First-principles data

Crystal & System & Theory & Remark & Energy of the molecule beside the bond before it reacts (relative to the free gas and the empty glass) [eV] \\
\hline
hydrogenated amorphous silicon, with 10% H (modelled as H12Si108) & reaction Si-H + CH3OH → Si-OCH3 + H2 of one molecule with one Si-H bond, at one 1.5 Å bond picked as typical, with the attacked Si bonded to H at 1.50, Si at 2.33, Si at 2.35 and Si at 2.48 Å, and the leaving H to 1 Si & PBE0-D3(BJ) on r²SCAN+rVV10 geometries & not checked against measurements; a learned potential made the glass; some cells of the glass have a lower form & -0.24 \\
amorphous La₂Si₂O₇ network & reaction Si-O + HF → Si-F + H-O of one molecule with one Si-O bond, single site chosen for a low-energy product: bond length 1.64 Å, Si under attack bound to 4 O, departing O bound to 1 Si and 2 La with angles of 96° and 108° to that bond & r²SCAN on r²SCAN+rVV10 geometries & not checked against measurements; a learned potential made the glass; other bonds change too; the search is unsure in glasses with a metal & -0.66 \\
amorphous ZnSnO₃ network & reaction Zn-O + NH3 → Zn-NH2 + H-O of one molecule with one Zn-O bond, at one 1.96 Å bond picked for a low product, with the attacked Zn bonded to 4 O, and the leaving O to 3 Zn and 1 Sn at angles of 98°, 109° and 148° to the bond & rev-vdW-DF2 on r²SCAN+rVV10 geometries & not checked against measurements; a learned potential made the glass; other bonds change too; the search is unsure in glasses with a metal; includes a lasting rearrangement of the glass & 0.89 \\
porous organosilicate glass (SiCOH) with a CH3:Si ratio of 2:3 (Si₂₇C₁₈O₄₅H₅₄ model) & reaction Si-CH3 + H2S → Si-SH + CH4 of one molecule with one Si-CH3 bond, scission of one 1.84 Å bond chosen for its low-lying transition state, with 3 O and 1 C around the attacked silicon and 3 H and 1 Si around the leaving carbon, whose other bonds lie 111°, 111° and 111° from it & rev-vdW-DF2 on r²SCAN+rVV10 geometries & not checked against measurements; the glass is a bond-switching model & -0.39 \\
B- and P-doped silica glass with B:P:Si = 3:2:14 (simulated as Si₂₈B₆P₄O₇₅) & reaction P=O + H2 → P(H)-OH of one molecule with one P=O bond, at one 1.46 Å bond picked as typical, with the attacked P bonded to 4 O, and the double bond's O to 1 P & r²SCAN+rVV10 & not checked against measurements; the glass is a bond-switching model & -0.10 \\
non-crystalline SiOCN with 11 atom % H (represented by Si₄₀O₄₀N₁₈C₁₀H₁₄) & reaction Si-O + HBr → Si-Br + H-O of one molecule with one Si-O bond, breaking one 1.63 Å bond, chosen for its low saddle-point energy, between an attacked Si with 4 O ligands and a leaving O linking 2 Si at an angle of 156° & rev-vdW-DF2 on r²SCAN+rVV10 geometries & not checked against measurements; the glass is a bond-switching model & -0.60 \\
amorphous HfSiO₄ network & reaction Hf-O + H2S → Hf-SH + H-O of one molecule with one Hf-O bond, scissile bond of 1.97 Å chosen to give a low-energy product, attacked Hf center 6-fold coordinated by O, departing O 2-fold by Hf with a bond angle of 107° & r²SCAN+rVV10 & not checked against measurements; a learned potential made the glass; other bonds change too; the search is unsure in glasses with a metal & -1.07 \\
amorphous Si₄O₅N₂ network & reaction Si-O + H2 → Si-H + H-O of one molecule with one Si-O bond, attack on Si bonded to 2 O and 2 N, cleaving one typical 1.65 Å bond to O that bridges 2 Si at 139° & PBE0-D3(BJ) on r²SCAN+rVV10 geometries & not checked against measurements; a learned potential made the glass & 0.10 \\
amorphous SiO2 of ordinary density, built by bond switching & reaction Si-O + HBr → Si-Br + H-O of one molecule with one Si-O bond, at one 1.63 Å bond picked for a low product, with the attacked Si bonded to 4 O, and the leaving O to 2 Si at an angle of 133° to the bond & r²SCAN+rVV10 & not checked against measurements; the glass is a bond-switching model & -0.48 \\
amorphous hydrogenated silicon carbide (a-SiC:H) containing 42 at.% hydrogen (Si₄₀C₄₄H₆₀ model) & reaction Si-CH3 + HBr → Si-Br + CH4 of one molecule with one Si-CH3 bond, one 1.87 Å Si–C bond chosen for a low transition state, attacked Si bonded to 1 H and 3 C, leaving C bonded to 3 H and 1 Si at 107°, 112° and 114° to the bond & rev-vdW-DF2 on r²SCAN+rVV10 geometries & not checked against measurements; the glass is a bond-switching model & 0.11 \\
non-crystalline SiOₓ of composition x = 1.75 (Si₄₀O₇₀ cell) & reaction Si-O + H2 → Si-H + H-O of one molecule with one Si-O bond, at one Si–O bond (1.65 Å) chosen for its low-lying transition state, where the attacked Si has 2 O and 2 Si neighbors and the leaving O has 2 Si neighbors and a bond angle of 146° & r²SCAN+rVV10 & not checked against measurements; the glass is a bond-switching model & -0.09 \\
silicon-rich hydrogenated amorphous silicon nitride (SiN:H) with 13% H (modelled as Si52N56H16) & reaction Si-H + NH3 → Si-NH2 + H2 of one molecule with one Si-H bond, at one 1.49 Å bond picked for a low transition state, with the attacked Si bonded to 2 H and 2 N, and the leaving H to 1 Si & r²SCAN+rVV10 & not checked against measurements; the glass is a bond-switching model & -0.27 \\
OSG network (SiCOH) of composition Si₃₂C₁₆O₄₈H₃₂ whose bridging units are 25% CH₂ & reaction Si-O + H2S → Si-SH + H-O of one molecule with one Si-O bond, a single 1.63 Å bond, picked for its low TS energy, between the attacked Si (bound to 3 O, 1 C) and the leaving O (bound to 2 Si, bond angle 138°) & PBE0-D3(BJ) on r²SCAN+rVV10 geometries & not checked against measurements; the glass is a bond-switching model & -0.51 \\
amorphous GeSe2 & reaction Ge-Se + NH3 → Ge-NH2 + H-Se of one molecule with one Ge-Se bond, at one 2.4 Å bond picked for a low transition state, with the attacked Ge bonded to 4 Se, and the leaving Se to 2 Ge at an angle of 79° to the bond & r²SCAN on r²SCAN+rVV10 geometries & not checked against measurements; a learned potential made the glass & -0.31 \\